First-principles data

Calculations on wurtzite AlN with Sc on an Al site and O on an N site, paired, at the 180° domain wall on (21-30) (IDB* wall with one kink per 2.5 unit cells, moving by kink propagation, q = +1, defect sites (0.333, 0.667, 0) and (-0.333, 0.333, 0) in the non-polar parent cell, wall area per defect 123 Å²) with HSE06 on r²SCAN+rVV10 geometries (remark: not checked against measurements) yield a clean-wall barrier for an equal wall area of 1.497 eV.
With HSE06 on r²SCAN+rVV10 geometries, we obtain for Nb_Ti at the 180° domain wall parallel to (110) in the tetragonal phase of PbTiO3 (a, b lattice-matched to SrTiO3, defect charge +1 e, position (0.5, 0.5, 0.5) in fractions of the non-polar parent unit cell, 1 defect/91 Å² of domain wall) (remark: not checked against measurements; may not be converged with the cell's length) a clean-wall barrier for an equal wall area of 0.432 eV.
Calculations on 180° domain wall on (100) in ferroelectric orthorhombic Pca2_1 Hf0.5Zr0.5O2 with Y substituted for Hf at the wall (with the tetragonal pattern reversed and the polar layers in register, cations ordered in planes that alternate along c, charge -1, defect at (0, 0, 0) of the non-polar parent's cell, one defect per 51 Å² of wall, wall moving with oxygen crossing the cation plane) with r²SCAN on r²SCAN+rVV10 geometries (remark: not checked against measurements) yield a clean-wall barrier for an equal wall area of 0.105 eV.
Calculations on Sc in place of Hf at the 180° domain wall on (010) in polar orthorhombic (Pca21) HfO2 (with the tetragonal pattern kept and the polar layers in register, charge -1, defect at (0, 0, 0) of the non-polar parent's cell, one defect per 53 Å² of wall, wall moving with oxygen staying in its cation tetrahedron) with r²SCAN+rVV10 (remark: not checked against measurements) yield a clean-wall barrier for an equal wall area of 0.264 eV.
Calculations on wurtzite AlN with Y on an Al site and O on an N site, paired, at the 180° domain wall on (11-20) (armchair wall between inversion domains, defect charge +1, coordinates (0.333, 0.667, 0) and (-0.333, 0.333, 0) referred to the nonpolar parent cell, one complex in 107 Å² of wall, propagation under a planar-wall constraint) with r²SCAN+rVV10 (remark: not checked against measurements) yield a clean-wall barrier for an equal wall area of 2.042 eV.
With r²SCAN+rVV10, we obtain for Y_Hf–V_O pair at the 180° (010) DW in polar o-phase HfO2 (Pca2_1) (sign change of the tetragonal order parameter at a locally Pbca wall, polar sheets in register, charge +1 defect at (x, y, z) = (0, 0, 0) and (0.25, -0.25, 0.25) of the nonpolar parent cell, 3-fold O site, one such defect every 53 Å² of wall, O crosses the metal plane during wall migration) (remark: not checked against measurements) a clean-wall barrier for an equal wall area of 0.826 eV.
With PBEsol on r²SCAN+rVV10 geometries, we obtain for wurtzite GaN with O replacing N at the 180° domain wall on (10-10) (zigzag inversion domain boundary (IDB*), charge state q = +1, one defect per 99 Å² of wall, planar wall motion) (remark: not checked against measurements) a clean-wall barrier for an equal wall area of 3.305 eV.
With r²SCAN on r²SCAN+rVV10 geometries, we obtain for a complex of one Hf-site Al dopant and one O vacancy at the (011)-oriented head-to-tail 90° domain wall of polar orthorhombic HfO2 (Pca21) (a twin that exchanges b and c, by the operation (a,c,b), charge +1, defect at (0, 0, 0) and (0.25, -0.25, -0.25) of the non-polar parent's cell, 3-fold O site, one defect per 74 Å² of wall, wall moving with oxygen staying in its cation tetrahedron) (remark: not checked against measurements) a clean-wall barrier for an equal wall area of 0.064 eV.
Calculations on La in place of Hf paired with a vacancy of O at the 180° domain wall on (010) in polar orthorhombic (Pca21) HfO2 (with the tetragonal pattern kept and the polar layers in register, charge +1, defect at (0, 0, 0) and (-0.25, -0.25, -0.25) of the non-polar parent's cell, 3-fold O site, one defect per 53 Å² of wall, wall moving with oxygen staying in its cation tetrahedron) with r²SCAN+rVV10 (remark: not checked against measurements) yield a clean-wall barrier for an equal wall area of 0.264 eV.
Calculations on 180° domain wall on (010) in ferroelectric orthorhombic Pca2_1 HfO2 with H substituted for O at the wall (tetragonal mode in antiphase across the wall, in-register polar layers (Pbca-like), +1 charge state, defect position (0.25, 0.25, 0.25) in nonpolar parent cell units, O site of coordination number 4, one defect every 53 Å² of wall, wall motion via oxygen crossing the cation layer) with PBEsol on r²SCAN+rVV10 geometries (remark: not checked against measurements) yield a clean-wall barrier for an equal wall area of 0.806 eV.
Calculations on Ba in place of Hf at the 180° domain wall on (010) in polar orthorhombic (Pca21) Hf0.5Zr0.5O2 (with the tetragonal pattern reversed and the polar layers in register, which is locally Pbca, cations ordered in planes that alternate along c, charge -2, defect at (0, 0, 0) of the non-polar parent's cell, one defect per 53 Å² of wall, wall moving with oxygen crossing the cation plane) with LDA on r²SCAN+rVV10 geometries (remark: not checked against measurements) yield a clean-wall barrier for an equal wall area of 0.766 eV.
With PBEsol on r²SCAN+rVV10 geometries, we obtain for a proton bound to O at the 180° domain wall on (010) in polar orthorhombic (Pca21) ZrO2 (with the tetragonal pattern kept and the polar layers in register, charge +1, defect at (0.25, 0.25, 0.25) of the non-polar parent's cell, 4-fold O site, one defect per 54 Å² of wall, wall moving with oxygen staying in its cation tetrahedron) (remark: not checked against measurements) a clean-wall barrier for an equal wall area of 0.098 eV.
Calculations on 180° domain wall on (010) in ferroelectric orthorhombic Pca2_1 Hf0.5Zr0.5O2 with Al substituted for Hf at the wall (with the tetragonal pattern reversed and the polar layers in register, which is locally Pbca, cations ordered in planes that alternate along c, at +1% biaxial strain across the polar axis, charge -1, defect at (0, 0, 0) of the non-polar parent's cell, one defect per 53 Å² of wall, wall moving with oxygen crossing the cation plane) with r²SCAN on r²SCAN+rVV10 geometries (remark: not checked against measurements) yield a clean-wall barrier for an equal wall area of 0.820 eV.
Calculations on La_Zr–V_O pair at the 180° (100) DW in polar o-phase ZrO2 (Pca2_1) (with the tetragonal pattern reversed and the polar layers in register, charge +1, defect at (0, 0, 0) and (0.25, -0.25, -0.25) of the non-polar parent's cell, 3-fold O site, one defect per 51 Å² of wall, wall moving with oxygen crossing the cation plane) with r²SCAN+rVV10 (remark: not checked against measurements) yield a clean-wall barrier for an equal wall area of 0.077 eV.
With PBEsol on r²SCAN+rVV10 geometries, we obtain for F in place of N at the 180° domain wall on (10-10) in wurtzite GaN (the zigzag inversion boundary IDB*, charge +2, one defect per 99 Å² of wall, wall moving held flat) (remark: not checked against measurements) a clean-wall barrier for an equal wall area of 3.305 eV.
With r²SCAN on r²SCAN+rVV10 geometries, we obtain for Sr_Hf–V_O pair at the 180° (010) DW in polar o-phase Hf0.5Zr0.5O2 (Pca2_1) (wall retaining the tetragonal pattern and polar-layer alignment and moving with O kept inside its cation tetrahedron, layer-by-layer cation order along [001], q = 0, defect at reduced coordinates (0, 0, 0) and (0.25, -0.25, 0.25) of the nonpolar parent structure, 3-fold oxygen site, 53 Å² of wall per defect) (remark: not checked against measurements) a clean-wall barrier for an equal wall area of 0.158 eV.